Relaxed structures from a DFT study of the reaction Et* → CH2=CH2* + H* (ligand's decomposition on a metal; following C2H6 → Et* + H) on bare Rh(111)

They can include metastable forms and reference structures, such as a clean host or a free molecule. Learned potentials proposed many of the starting structures, and made any amorphous part.

A slab (C2H5Rh64, net moment 0.9 μB), relaxed in r2SCAN+rVV10 with the first 32 atoms held:
71
Lattice="10.7142 0 0 -5.3571 9.2788 0 0 0 22.5" pbc="T T F"
Rh 0 1.546 6
Rh 2.679 1.546 6
Rh 5.357 1.546 6
Rh 8.036 1.546 6
Rh -1.339 3.866 6
Rh 1.339 3.866 6
Rh 4.018 3.866 6
Rh 6.696 3.866 6
Rh -2.679 6.186 6
Rh 0 6.186 6
Rh 2.679 6.186 6
Rh 5.357 6.186 6
Rh -4.018 8.506 6
Rh -1.339 8.506 6
Rh 1.339 8.506 6
Rh 4.018 8.506 6
Rh 1.339 0.773 8.187
Rh 4.018 0.773 8.187
Rh 6.696 0.773 8.187
Rh 9.375 0.773 8.187
Rh 0 3.093 8.187
Rh 2.679 3.093 8.187
Rh 5.357 3.093 8.187
Rh 8.036 3.093 8.187
Rh -1.339 5.413 8.187
Rh 1.339 5.413 8.187
Rh 4.018 5.413 8.187
Rh 6.696 5.413 8.187
Rh -2.679 7.732 8.187
Rh 0 7.732 8.187
Rh 2.679 7.732 8.187
Rh 5.357 7.732 8.187
Rh 0 0.001 10.339
Rh 2.683 0.002 10.338
Rh 5.358 0.012 10.349
Rh 8.033 0.002 10.337
Rh 1.345 2.32 10.342
Rh 4.025 2.316 10.346
Rh 6.686 2.315 10.35
Rh 9.367 2.317 10.35
Rh 0.001 4.639 10.339
Rh 2.682 4.635 10.342
Rh 5.358 4.636 10.336
Rh 8.034 4.635 10.343
Rh -4.016 6.959 10.34
Rh -1.336 6.965 10.343
Rh 1.338 6.967 10.345
Rh 4.018 6.959 10.338
Rh 0.007 1.547 12.5
Rh 2.679 1.544 12.495
Rh 8.045 1.549 12.508
Rh -1.332 3.872 12.5
Rh 1.34 3.867 12.5
Rh 4.019 3.868 12.493
Rh 6.7 3.879 12.492
Rh -2.676 6.187 12.501
Rh 0.001 6.18 12.5
Rh 2.681 6.183 12.5
Rh 5.358 6.187 12.496
Rh -4.017 8.505 12.497
Rh -1.343 8.502 12.495
Rh 1.341 8.494 12.495
Rh 4.027 8.5 12.492
Rh 5.368 1.545 12.628
C 5.516 1.564 14.698
H 7.696 1.445 14.839
H 4.63 1.025 15.047
H 5.422 2.616 14.986
H 1.508 9.159 15.012
C 6.788 0.952 15.236
H 6.848 1.06 16.328

A slab (C2H5Rh64, net moment 0.9 μB), relaxed in r2SCAN+rVV10 with the first 32 atoms held:
71
Lattice="10.7142 0 0 -5.3571 9.2788 0 0 0 22.5" pbc="T T F"
Rh 0 1.546 6
Rh 2.679 1.546 6
Rh 5.357 1.546 6
Rh 8.036 1.546 6
Rh -1.339 3.866 6
Rh 1.339 3.866 6
Rh 4.018 3.866 6
Rh 6.696 3.866 6
Rh -2.679 6.186 6
Rh 0 6.186 6
Rh 2.679 6.186 6
Rh 5.357 6.186 6
Rh -4.018 8.506 6
Rh -1.339 8.506 6
Rh 1.339 8.506 6
Rh 4.018 8.506 6
Rh 1.339 0.773 8.187
Rh 4.018 0.773 8.187
Rh 6.696 0.773 8.187
Rh 9.375 0.773 8.187
Rh 0 3.093 8.187
Rh 2.679 3.093 8.187
Rh 5.357 3.093 8.187
Rh 8.036 3.093 8.187
Rh -1.339 5.413 8.187
Rh 1.339 5.413 8.187
Rh 4.018 5.413 8.187
Rh 6.696 5.413 8.187
Rh -2.679 7.732 8.187
Rh 0 7.732 8.187
Rh 2.679 7.732 8.187
Rh 5.357 7.732 8.187
Rh 0 0.001 10.34
Rh 2.682 0.002 10.337
Rh 5.357 0.008 10.346
Rh 8.032 0.002 10.337
Rh 1.345 2.32 10.343
Rh 4.028 2.314 10.35
Rh 6.686 2.314 10.349
Rh 9.369 2.32 10.343
Rh 0 4.64 10.339
Rh 2.685 4.634 10.347
Rh 5.357 4.636 10.336
Rh 8.03 4.634 10.347
Rh -4.017 6.959 10.339
Rh -1.337 6.964 10.342
Rh 1.337 6.964 10.342
Rh 4.017 6.96 10.339
Rh 0 1.548 12.501
Rh 2.67 1.544 12.495
Rh 8.044 1.544 12.495
Rh -1.333 3.87 12.501
Rh 1.333 3.87 12.5
Rh 4.01 3.873 12.5
Rh 6.704 3.873 12.499
Rh -2.675 6.19 12.5
Rh 0 6.186 12.5
Rh 2.676 6.191 12.501
Rh 5.358 6.195 12.492
Rh -4.019 8.506 12.497
Rh -1.342 8.506 12.494
Rh 1.341 8.507 12.495
Rh 4.019 8.506 12.497
Rh 5.357 1.556 12.627
C 5.352 1.662 14.7
H 4.466 3.642 14.935
H 6.244 3.639 14.943
H 4.462 1.108 15.013
H 6.24 1.105 15.016
C 5.353 3.069 15.25
H 5.348 3.063 16.349

A slab (C2H5Rh64, net moment 0.9 μB), relaxed in r2SCAN+rVV10 with the first 32 atoms held:
71
Lattice="10.7142 0 0 -5.3571 9.2788 0 0 0 22.5" pbc="T T F"
Rh 0 1.546 6
Rh 2.679 1.546 6
Rh 5.357 1.546 6
Rh 8.036 1.546 6
Rh -1.339 3.866 6
Rh 1.339 3.866 6
Rh 4.018 3.866 6
Rh 6.696 3.866 6
Rh -2.679 6.186 6
Rh 0 6.186 6
Rh 2.679 6.186 6
Rh 5.357 6.186 6
Rh -4.018 8.506 6
Rh -1.339 8.506 6
Rh 1.339 8.506 6
Rh 4.018 8.506 6
Rh 1.339 0.773 8.187
Rh 4.018 0.773 8.187
Rh 6.696 0.773 8.187
Rh 9.375 0.773 8.187
Rh 0 3.093 8.187
Rh 2.679 3.093 8.187
Rh 5.357 3.093 8.187
Rh 8.036 3.093 8.187
Rh -1.339 5.413 8.187
Rh 1.339 5.413 8.187
Rh 4.018 5.413 8.187
Rh 6.696 5.413 8.187
Rh -2.679 7.732 8.187
Rh 0 7.732 8.187
Rh 2.679 7.732 8.187
Rh 5.357 7.732 8.187
Rh 0 0.002 10.34
Rh 2.682 0.002 10.337
Rh 5.357 0.008 10.346
Rh 8.032 0.003 10.337
Rh 1.345 2.32 10.343
Rh 4.028 2.314 10.349
Rh 6.686 2.314 10.349
Rh 9.369 2.32 10.343
Rh 0 4.64 10.339
Rh 2.685 4.634 10.347
Rh 5.357 4.636 10.336
Rh 8.03 4.634 10.347
Rh -4.018 6.96 10.339
Rh -1.337 6.964 10.342
Rh 1.337 6.964 10.342
Rh 4.017 6.96 10.339
Rh -0.001 1.548 12.501
Rh 2.669 1.544 12.494
Rh 8.044 1.544 12.494
Rh -1.333 3.869 12.501
Rh 1.333 3.87 12.5
Rh 4.01 3.873 12.501
Rh 6.705 3.873 12.5
Rh -2.676 6.19 12.5
Rh 0 6.186 12.5
Rh 2.676 6.191 12.5
Rh 5.357 6.196 12.491
Rh -4.019 8.506 12.497
Rh -1.341 8.506 12.494
Rh 1.341 8.507 12.494
Rh 4.019 8.506 12.497
Rh 5.356 1.556 12.627
C 5.345 1.669 14.699
H 4.451 3.648 14.92
H 6.229 3.65 14.94
H 4.456 1.112 15.012
H 6.235 1.118 15.02
C 5.337 3.078 15.243
H 5.323 3.079 16.342

A slab (C2H5Rh64, net moment 1.1 μB), relaxed in r2SCAN+rVV10 with the first 32 atoms held:
71
Lattice="10.7142 0 0 -5.3571 9.2788 0 0 0 22.5" pbc="T T F"
Rh 0 1.546 6
Rh 2.679 1.546 6
Rh 5.357 1.546 6
Rh 8.036 1.546 6
Rh -1.339 3.866 6
Rh 1.339 3.866 6
Rh 4.018 3.866 6
Rh 6.696 3.866 6
Rh -2.679 6.186 6
Rh 0 6.186 6
Rh 2.679 6.186 6
Rh 5.357 6.186 6
Rh -4.018 8.506 6
Rh -1.339 8.506 6
Rh 1.339 8.506 6
Rh 4.018 8.506 6
Rh 1.339 0.773 8.187
Rh 4.018 0.773 8.187
Rh 6.696 0.773 8.187
Rh 9.375 0.773 8.187
Rh 0 3.093 8.187
Rh 2.679 3.093 8.187
Rh 5.357 3.093 8.187
Rh 8.036 3.093 8.187
Rh -1.339 5.413 8.187
Rh 1.339 5.413 8.187
Rh 4.018 5.413 8.187
Rh 6.696 5.413 8.187
Rh -2.679 7.732 8.187
Rh 0 7.732 8.187
Rh 2.679 7.732 8.187
Rh 5.357 7.732 8.187
Rh 2.683 0.002 10.336
Rh 8.032 -0.001 10.338
Rh 1.346 2.322 10.339
Rh 6.683 2.318 10.343
Rh 9.368 2.319 10.338
Rh 0.008 4.639 10.339
Rh 8.027 4.634 10.342
Rh -1.334 6.964 10.338
Rh 1.341 6.958 10.34
Rh 4.018 6.951 10.343
Rh 6.693 6.954 10.337
Rh 5.355 9.277 10.338
Rh 5.355 0.012 10.351
Rh 4.022 2.326 10.357
Rh 2.693 4.631 10.359
Rh 5.345 4.63 10.354
Rh -0.006 1.547 12.496
Rh 2.652 1.535 12.484
Rh 8.041 1.543 12.492
Rh -1.33 3.866 12.497
Rh 1.327 3.856 12.497
Rh 6.731 3.868 12.487
Rh -2.672 6.185 12.494
Rh -0.001 6.182 12.496
Rh 2.654 6.203 12.514
Rh 5.387 6.211 12.516
Rh -4.019 8.503 12.495
Rh -1.342 8.493 12.49
Rh 1.346 8.501 12.493
Rh 4.02 8.52 12.499
Rh 5.354 1.538 12.596
Rh 4.036 3.826 12.69
H 3.999 5.463 13.484
C 4.996 1.863 14.645
C 4.429 3.207 14.695
H 4.327 1.057 14.954
H 6 1.749 15.058
H 3.421 3.289 15.105
H 5.097 3.976 15.081

A slab (C2H5Rh64, net moment 1.2 μB), relaxed in r2SCAN+rVV10 with the first 32 atoms held:
71
Lattice="10.7142 0 0 -5.3571 9.2788 0 0 0 22.5" pbc="T T F"
Rh 0 1.546 6
Rh 2.679 1.546 6
Rh 5.357 1.546 6
Rh 8.036 1.546 6
Rh -1.339 3.866 6
Rh 1.339 3.866 6
Rh 4.018 3.866 6
Rh 6.696 3.866 6
Rh -2.679 6.186 6
Rh 0 6.186 6
Rh 2.679 6.186 6
Rh 5.357 6.186 6
Rh -4.018 8.506 6
Rh -1.339 8.506 6
Rh 1.339 8.506 6
Rh 4.018 8.506 6
Rh 1.339 0.773 8.187
Rh 4.018 0.773 8.187
Rh 6.696 0.773 8.187
Rh 9.375 0.773 8.187
Rh 0 3.093 8.187
Rh 2.679 3.093 8.187
Rh 5.357 3.093 8.187
Rh 8.036 3.093 8.187
Rh -1.339 5.413 8.187
Rh 1.339 5.413 8.187
Rh 4.018 5.413 8.187
Rh 6.696 5.413 8.187
Rh -2.679 7.732 8.187
Rh 0 7.732 8.187
Rh 2.679 7.732 8.187
Rh 5.357 7.732 8.187
Rh 2.683 0.003 10.337
Rh 8.032 0 10.338
Rh 1.346 2.322 10.338
Rh 6.683 2.317 10.344
Rh 9.369 2.319 10.338
Rh 0.009 4.639 10.339
Rh 8.027 4.634 10.342
Rh -1.334 6.964 10.338
Rh 1.342 6.958 10.339
Rh 4.018 6.95 10.344
Rh 6.693 6.953 10.337
Rh 5.355 9.276 10.338
Rh 5.355 0.013 10.351
Rh 4.021 2.326 10.356
Rh 2.693 4.63 10.359
Rh 5.346 4.629 10.353
Rh -0.005 1.546 12.495
Rh 2.653 1.532 12.484
Rh 8.043 1.543 12.493
Rh -1.331 3.867 12.497
Rh 1.326 3.856 12.497
Rh 6.73 3.869 12.487
Rh -2.673 6.186 12.494
Rh 0 6.183 12.495
Rh 2.653 6.203 12.515
Rh 5.386 6.209 12.517
Rh -4.019 8.502 12.494
Rh -1.342 8.495 12.491
Rh 1.346 8.502 12.492
Rh 4.02 8.52 12.499
Rh 5.358 1.541 12.597
Rh 4.033 3.823 12.686
H 3.997 5.464 13.482
C 5.05 1.897 14.65
C 4.364 3.185 14.698
H 4.467 1.035 14.979
H 6.067 1.885 15.045
H 3.339 3.166 15.071
H 4.944 4.005 15.121

A slab (C2H5Rh64, net moment 1.1 μB), relaxed in r2SCAN+rVV10 with the first 32 atoms held:
71
Lattice="10.7142 0 0 -5.3571 9.2788 0 0 0 22.5" pbc="T T F"
Rh 0 1.546 6
Rh 2.679 1.546 6
Rh 5.357 1.546 6
Rh 8.036 1.546 6
Rh -1.339 3.866 6
Rh 1.339 3.866 6
Rh 4.018 3.866 6
Rh 6.696 3.866 6
Rh -2.679 6.186 6
Rh 0 6.186 6
Rh 2.679 6.186 6
Rh 5.357 6.186 6
Rh -4.018 8.506 6
Rh -1.339 8.506 6
Rh 1.339 8.506 6
Rh 4.018 8.506 6
Rh 1.339 0.773 8.187
Rh 4.018 0.773 8.187
Rh 6.696 0.773 8.187
Rh 9.375 0.773 8.187
Rh 0 3.093 8.187
Rh 2.679 3.093 8.187
Rh 5.357 3.093 8.187
Rh 8.036 3.093 8.187
Rh -1.339 5.413 8.187
Rh 1.339 5.413 8.187
Rh 4.018 5.413 8.187
Rh 6.696 5.413 8.187
Rh -2.679 7.732 8.187
Rh 0 7.732 8.187
Rh 2.679 7.732 8.187
Rh 5.357 7.732 8.187
Rh 2.682 0.002 10.337
Rh 8.03 0.005 10.338
Rh 1.343 2.32 10.34
Rh 4.032 2.316 10.345
Rh 9.367 2.322 10.337
Rh -0.009 4.642 10.337
Rh 2.686 4.635 10.342
Rh 5.371 4.628 10.35
Rh -1.342 6.959 10.342
Rh 1.333 6.963 10.339
Rh 4.021 6.952 10.339
Rh 6.694 6.953 10.336
Rh 5.356 9.278 10.338
Rh 5.358 0.013 10.351
Rh 6.694 2.327 10.354
Rh 8.025 4.633 10.358
Rh 0 1.548 12.495
Rh 2.666 1.544 12.492
Rh 8.054 1.523 12.486
Rh -1.313 3.851 12.521
Rh 1.329 3.87 12.496
Rh 3.992 3.881 12.481
Rh -2.686 6.22 12.523
Rh 0.009 6.194 12.494
Rh 2.672 6.191 12.496
Rh 5.346 6.197 12.494
Rh -4.022 8.508 12.495
Rh -1.347 8.503 12.493
Rh 1.341 8.501 12.492
Rh 4.018 8.501 12.496
Rh 5.347 1.549 12.598
Rh 6.661 3.837 12.696
H -2.639 4.691 13.482
C 5.477 2.012 14.649
C 6.264 3.241 14.706
H 5.964 1.117 15.041
H 4.439 2.097 14.977
H 7.263 3.134 15.127
H 5.746 4.123 15.086

A slab (C2H5Rh64, net moment 0.7 μB), relaxed in r2SCAN+rVV10 with the first 32 atoms held:
71
Lattice="10.7142 0 0 -5.3571 9.2788 0 0 0 22.5" pbc="T T F"
Rh 0 1.546 6
Rh 2.679 1.546 6
Rh 5.357 1.546 6
Rh 8.036 1.546 6
Rh -1.339 3.866 6
Rh 1.339 3.866 6
Rh 4.018 3.866 6
Rh 6.696 3.866 6
Rh -2.679 6.186 6
Rh 0 6.186 6
Rh 2.679 6.186 6
Rh 5.357 6.186 6
Rh -4.018 8.506 6
Rh -1.339 8.506 6
Rh 1.339 8.506 6
Rh 4.018 8.506 6
Rh 1.339 0.773 8.187
Rh 4.018 0.773 8.187
Rh 6.696 0.773 8.187
Rh 9.375 0.773 8.187
Rh 0 3.093 8.187
Rh 2.679 3.093 8.187
Rh 5.357 3.093 8.187
Rh 8.036 3.093 8.187
Rh -1.339 5.413 8.187
Rh 1.339 5.413 8.187
Rh 4.018 5.413 8.187
Rh 6.696 5.413 8.187
Rh -2.679 7.732 8.187
Rh 0 7.732 8.187
Rh 2.679 7.732 8.187
Rh 5.357 7.732 8.187
Rh 0.003 0.002 10.332
Rh 5.352 0.005 10.337
Rh 8.034 0.001 10.338
Rh -1.333 2.317 10.343
Rh 6.687 2.319 10.348
Rh 0.007 4.634 10.343
Rh 2.682 4.634 10.335
Rh 5.355 4.632 10.344
Rh 8.035 4.638 10.334
Rh -4.016 6.962 10.338
Rh -1.341 6.966 10.343
Rh 1.339 6.96 10.337
Rh 4.019 6.957 10.338
Rh 2.678 0.015 10.356
Rh 1.351 2.314 10.352
Rh 4.003 2.312 10.366
Rh -0.012 1.542 12.49
Rh 5.377 1.523 12.514
Rh 8.051 1.538 12.501
Rh -1.34 3.869 12.496
Rh 1.336 3.879 12.488
Rh 4.004 3.894 12.514
Rh 6.731 3.885 12.522
Rh -2.676 6.183 12.495
Rh 0.002 6.185 12.497
Rh 2.68 6.193 12.494
Rh 5.358 6.2 12.501
Rh -4.029 8.489 12.484
Rh -1.334 8.489 12.49
Rh 1.346 8.502 12.495
Rh 4.016 8.503 12.495
Rh 2.663 1.533 12.735
H 5.381 3.123 13.473
C 2.021 1.948 14.748
C 3.117 1.062 14.782
H 1.019 1.57 14.941
H 2.949 0.01 14.996
H 4.101 1.433 15.05
H 2.166 2.996 14.995
